{"compound": "α-cristobalite SiO2(101) with 4.9 single silanols per nm²", "system": "band of the Mo-O stretch of O bonded to Mo (one mode per cell) at the reacting site before the step O-MoOCl3* + H2S → O-MoOCl2(SH)* + HCl (earlier: MoOCl4 binds at O-H and loses Cl as HCl), 1.6 nm² cell", "method": "r²SCAN+rVV10", "average interatomic distance in the bonds that stretch [Å]": 1.652, "Cartesian harmonic force constant k coupling the two atoms along their bond [eV/Å²]": 55.6}